First-principles data

Compound; Space group; Theory; Logarithmic derivative of the magnetic moment with respect to volume; Bulk modulus B [GPa]
VZnSn4; P4/mcc; r2SCAN meta-GGA; 3.43; 60.8
FeRuAl2; P2/m; r2SCAN meta-GGA; 1.41; 159
CaMn6P4; P-6m2; r2SCAN meta-GGA; 1.03; 65.0
Ag3CuRh2O6; C2/m; r2SCAN meta-GGA; 0.19; 151
Ba8NSe3S3; R-3m; r2SCAN+rVV10; 0.45; 40.0
Mn5ZnGa4; P4/mmm; r2SCAN meta-GGA; 0.87; 90.9
VSeS; R-3m; r2SCAN+rVV10; 0.53; 33.8
Ba6Sr2Ca; P21/m; r2SCAN meta-GGA; -0.11; 9.9
Fe3S8; R-3; r2SCAN meta-GGA; 0.42; 106
LaMn4Sn6; I-42m; r2SCAN meta-GGA; 1.26; 45.2
CoRh; P4/mmm; r2SCAN meta-GGA; 0.48; 225
V2WAl; Ama2; r2SCAN meta-GGA; 3.16; 196